Calculated properties

optB86b-vdW on r²SCAN geometries predicts that Bi migration by the vacancy mechanism in TaSi2 (P6222) (on Si's site, paired with a vacancy of Si) (remark: the same calculation in r2SCAN missed its lab check) has a Q at fixed vacancy concentration of 0.48 eV.
r2SCAN gives iron diffusion by exchange with a vacancy in Ti<sub>3</sub>SiC<sub>2</sub> (P6<sub>3</sub>/mmc) (on the Si sublattice, in a pair with one Si vacancy) (remark: this method missed its lab check; a lower path may be missing) a Q at fixed vacancy concentration of 0.79 eV.
optB86b-vdW on r²SCAN geometries predicts that Be migration by the vacancy mechanism in HfB2 (P6/mmm) (on Hf's site, paired with a vacancy of Hf) (remark: the same calculation in r2SCAN missed its lab check; may not be converged with the cell's size) has a Q at fixed vacancy concentration of 4.60 eV.
RPBE on r²SCAN geometries predicts that scandium diffusion by exchange with a vacancy in NbSi<sub>2</sub> (P6<sub>2</sub>22) (on the Nb sublattice, in a pair with one Nb vacancy) (remark: the same calculation in r2SCAN missed its lab check; an upper bound) has a Q at fixed vacancy concentration of 4.53 eV.
r2SCAN predicts that zinc diffusion by exchange with a vacancy in TaN (P-62m) (on the Ta sublattice, in a pair with one Ta vacancy) (remark: this method missed its lab check; may not be converged with the cell's size) has a Q at fixed vacancy concentration of 4.07 eV.
optB86b-vdW on r²SCAN geometries gives gallium diffusion by exchange with a vacancy in Ru<sub>2</sub>Al<sub>3</sub> (I4/mmm) (on the Ru sublattice, in a pair with one Ru vacancy) (remark: the same calculation in r2SCAN missed its lab check; an upper bound) a Q at fixed vacancy concentration of 2.77 eV.
r2SCAN predicts that cadmium diffusion by exchange with a vacancy in HfC (Fm-3m) (on the Hf sublattice, in a pair with one Hf vacancy) (remark: this method missed its lab check; a lower resting form isn't counted; a lower path may be missing) has a Q at fixed vacancy concentration of 2.00 eV.
r2SCAN predicts that tungsten diffusion by exchange with a vacancy in RuSi (Pm-3m) (on the Si sublattice, in a pair with one Si vacancy) (remark: this method missed its lab check; may not be converged with the cell's size; an upper bound) has a Q at fixed vacancy concentration of 3.42 eV.